DFT results

ZnIn2Se4 (space group R3m), +1% biaxial strain in the (0001) plane | r2SCAN+D3(BJ) | E_strained − E_unstrained 1.722 meV/atom | average in-plane normal stress (+ tensile, − compressive) 1.108 GPa
Y2C3N6 (space group R-3c), +3.6% equibiaxial strain in (0001) | r2SCAN | E_strained − E_unstrained 11.56 meV/atom | average in-plane normal stress (+ tensile, − compressive) 3.296 GPa
TiVGe2 (space group Pmm2), -1.5% equibiaxial strain in (100) | PET-OMAD-S (machine-learned potential) | E_strained − E_unstrained 3.468 meV/atom | average in-plane normal stress (+ tensile, − compressive) -2.008 GPa
BaPd2S4 (space group P2_1/m), -1.6% equibiaxial strain in (001) | PET-OMat-S (machine-learned potential) | E_strained − E_unstrained 2.825 meV/atom | average in-plane normal stress (+ tensile, − compressive) -1.228 GPa
ordered ZnGa1.5Al0.5O4 (space group R-3m), under +3.6% shear between [1-100] and [0001] | r2SCAN | E_strained − E_unstrained 3.551 meV/atom | shear stress σ_s 3.033 GPa
Ag6SnSO8 (space group I4_1/amd), +2% equibiaxial strain in (110) | r2SCAN | E_strained − E_unstrained 2.346 meV/atom | average in-plane normal stress (+ tensile, − compressive) 1.445 GPa
orthorhombic La2CuO4, uniaxial ε_[010] = +3%, ε_⊥ = 0 | PET-MAD-S 1.6 (machine-learned potential) | E_strained − E_unstrained 8.325 meV/atom | uniaxial stress (tension positive) 6.338 GPa
powellite (CaMoO4), +0.8% equibiaxial strain in (100) | SevenNet-0 (machine-learned potential) | E_strained − E_unstrained 0.614 meV/atom | average in-plane normal stress (+ tensile, − compressive) 0.898 GPa
WPdNi2Ge2 (space group P4mm), +2.25% shear strain between [110] and [001] | MACE-MPA-0 (machine-learned potential) | E_strained − E_unstrained 1.030 meV/atom | shear stress σ_s 1.062 GPa
Sc4S3 (space group Cmmm), under +2.25% shear between [010] and [100] | PET-MAD-S 1.6 (machine-learned potential) | E_strained − E_unstrained 1.553 meV/atom | shear stress σ_s 1.137 GPa
ordered In0.8Al0.2N (space group Cm), -1% equibiaxial strain in (001) | r2SCAN | E_strained − E_unstrained 2.083 meV/atom | average in-plane normal stress (+ tensile, − compressive) -2.179 GPa
TiPtSi2 (space group Pmmm), -3% strain applied along the [010] axis | PET-MAD-S 1.6 (machine-learned potential) (remark: doubtful: it relaxed to a cell whose proportions differ from the given one's by over 8%) | E_strained − E_unstrained 5.034 meV/atom | uniaxial stress (tension positive) -3.788 GPa
Hg5Se4Te (space group P3m1), -0.5% uniaxial strain along [0001] | Stillinger-Weber (force field) | E_strained − E_unstrained 0.141 meV/atom | uniaxial stress (tension positive) -0.359 GPa
C12H8AuN5O3 (space group C2), -1.5% biaxial strain in the (001) plane | PET-OMat-S+D3(BJ) (machine-learned potential) | E_strained − E_unstrained 0.645 meV/atom | average in-plane normal stress (+ tensile, − compressive) -0.510 GPa
Cu2InGa4 (space group C2/m), +3% equibiaxial strain in (100) | PET-OMAD-S (machine-learned potential) | E_strained − E_unstrained 6.631 meV/atom | average in-plane normal stress (+ tensile, − compressive) 2.068 GPa
Bi2S3 (space group Pccn), +1.6% biaxial strain in the (001) plane | MACE-MPA-0 (machine-learned potential) | E_strained − E_unstrained 2.210 meV/atom | average in-plane normal stress (+ tensile, − compressive) 0.718 GPa
ZrCoNiZn (space group F222), +3% biaxial strain in the (110) plane, other dimensions held | PET-OMat-S (machine-learned potential) (remark: doubtful: it relaxed to a cell whose proportions differ from the given one's by over 8%) | E_strained − E_unstrained 21.46 meV/atom | average in-plane normal stress (+ tensile, − compressive) 7.697 GPa
Cu2CdO4 (space group I4_1/a), +3% equibiaxial strain in (001) | MACE-MPA-0 (machine-learned potential) | E_strained − E_unstrained 9.882 meV/atom | average in-plane normal stress (+ tensile, − compressive) 4.309 GPa
Sc4Pt3Zn (space group P4/mmm), -1.6% biaxial strain in the (001) plane | PET-OMat-S (machine-learned potential) | E_strained − E_unstrained 4.265 meV/atom | average in-plane normal stress (+ tensile, − compressive) -2.244 GPa
SnTe (space group Pnma), +2.4% biaxial strain in (100), no Poisson relaxation | rev-vdW-DF2 | E_strained − E_unstrained 8.162 meV/atom | average in-plane normal stress (+ tensile, − compressive) 1.617 GPa
Hf2Ge (space group I4/mcm), uniaxial ε_[001] = +1.5%, ε_⊥ = 0 | MACE-MPA-0 (machine-learned potential) | E_strained − E_unstrained 3.015 meV/atom | uniaxial stress (tension positive) 3.282 GPa
ordered Cr4In0.5Ga0.5 (space group P4/m), under +4.5% shear between [110] and [001] | PET-OMat-S (machine-learned potential) | E_strained − E_unstrained 7.097 meV/atom | shear stress σ_s 4.030 GPa
In2AlP3 (space group C2/m), +2.25% biaxial strain in the (001) plane | PET-OMAD-S (machine-learned potential) | E_strained − E_unstrained 8.226 meV/atom | average in-plane normal stress (+ tensile, − compressive) 2.800 GPa
keatite (SiO2), -1.5% strain applied along the [001] axis | non-SCC DFTB (tight binding) | E_strained − E_unstrained 0.091 meV/atom | uniaxial stress (tension positive) -0.097 GPa